1. La3RhPd2In2Sn [Amm2]: DFT-r2SCAN ε′(633 nm) 0.29, Im(ε) at 633 nm 16
2. AgBa3Te2O9 [P-3m1]: DFT-r2SCAN ε′(633 nm) 4.6, Im(ε) at 633 nm 2.4
3. MgYSe2 [R3m]: DFT-r2SCAN ε′(633 nm) 9.3, Im(ε) at 633 nm 4.4
4. InGa2Sn4 [Cmmm]: DFT-r2SCAN ε′(633 nm) -36, Im(ε) at 633 nm 25
5. AlRh2Y2 [Immm]: DFT-r2SCAN ε′(633 nm) 1.5, Im(ε) at 633 nm 15
6. InAu6Zr [C2/m]: DFT-r2SCAN ε′(633 nm) -8.7, Im(ε) at 633 nm 26
7. La6Si2ON [Fm-3m]: DFT-r2SCAN ε′(633 nm) 2.1, Im(ε) at 633 nm 15
8. In12ZrLa3 [P4/mmm]: DFT-r2SCAN ε′(633 nm) -14, Im(ε) at 633 nm 25
9. RhAs2 [Pnnm]: DFT-r2SCAN ε′(633 nm) 16, Im(ε) at 633 nm 14
10. NiNb6C4 [Cmcm]: DFT-r2SCAN ε′(633 nm) 1.3, Im(ε) at 633 nm 22
11. W3La2Si4 [P21/c]: DFT-r2SCAN ε′(633 nm) 5.9, Im(ε) at 633 nm 19
12. AlPd4Sc2Y [R-3m]: DFT-r2SCAN ε′(633 nm) -5.5, Im(ε) at 633 nm 10
13. Al8Y [I4/mmm]: DFT-r2SCAN ε′(633 nm) -29, Im(ε) at 633 nm 38
14. Ca2Ag6Al3 [R-3c]: DFT-r2SCAN ε′(633 nm) -13, Im(ε) at 633 nm 17
15. CuPt6Ba2Si [R-3m]: DFT-r2SCAN ε′(633 nm) -0.84, Im(ε) at 633 nm 20
16. Zn6CuPd [C2/m]: DFT-r2SCAN ε′(633 nm) -14, Im(ε) at 633 nm 19
17. HfAu4Zn2 [R-3m]: DFT-r2SCAN ε′(633 nm) -8.8, Im(ε) at 633 nm 18
18. Al8CuSc2 [P4/mmm]: DFT-r2SCAN ε′(633 nm) 7.3, Im(ε) at 633 nm 25
19. Ni2Ca3As4 [C2/m]: DFT-r2SCAN ε′(633 nm) 2.2, Im(ε) at 633 nm 20
20. AgPSe [Pnma]: DFT-r2SCAN ε′(633 nm) 12, Im(ε) at 633 nm 5.0
21. MgZrRhPt [F-43m]: DFT-r2SCAN ε′(633 nm) 1.0, Im(ε) at 633 nm 9.2
22. PtNiCoHf [Pmmm]: DFT-r2SCAN ε′(633 nm) 20, Im(ε) at 633 nm 36
23. MoMnCo4 [F-43m]: DFT-r2SCAN ε′(633 nm) 4.3, Im(ε) at 633 nm 29
24. AlGa4Pd3La2 [P-4m2]: DFT-r2SCAN ε′(633 nm) -6.0, Im(ε) at 633 nm 16
25. Zr6ZnC4 [Cmcm]: DFT-r2SCAN ε′(633 nm) 5.7, Im(ε) at 633 nm 14
26. Ni2NdB2C [I4/mmm]: DFT-r2SCAN ε′(633 nm) 6.0, Im(ε) at 633 nm 18
27. La4SiBiTe2 [P2/m]: r2SCAN+rVV10 ε′(633 nm) 7.4, Im(ε) at 633 nm 7.0
28. CaMg2Ag3 [P4/mmm]: DFT-r2SCAN ε′(633 nm) -19, Im(ε) at 633 nm 10
29. Ba2Nd2Co4O11 [P2/m]: r2SCAN+U ε′(633 nm) 5.3, Im(ε) at 633 nm 3.7
30. Pt6ZrY [P4/mmm]: DFT-r2SCAN ε′(633 nm) 23, Im(ε) at 633 nm 35
31. Ga6Zn2Ag3 [R-3m]: DFT-r2SCAN ε′(633 nm) -30, Im(ε) at 633 nm 24
32. ZnPt2SrSi2 [P-3m1]: DFT-r2SCAN ε′(633 nm) -3.2, Im(ε) at 633 nm 10